Crystal	Space group	System	Theory	Remark	Surface energy [J m⁻²]
ScAuGe	P63mc	(20-23) surface	DFT-r2SCAN	-	1.35
Mg6FeRh3B20	Pm	(411) surface	DFT-r2SCAN	-	1.62
hexagonal VB<sub>2</sub>(11-22) surface	-	-	DFT-r2SCAN	-	2.38
InAlF<sub>6</sub>(311) surface	Fm-3m, #225	-	DFT-r2SCAN	-	0.92
KNdTe2	R-3m	(10-11) surface	DFT-r2SCAN	-	0.44
CuHg(111) surface	P4/nmm, #129	-	DFT-r2SCAN	perhaps lowered by a distortion	0.56
Ta<sub>4</sub>Re<sub>3</sub>Pd(001) surface	P4/mmm, #123	-	DFT-r2SCAN	-	2.98
Ti<sub>4</sub>Re<sub>2</sub>OsPd(110) surface	P4/mmm, #123	-	DFT-r2SCAN	-	2.73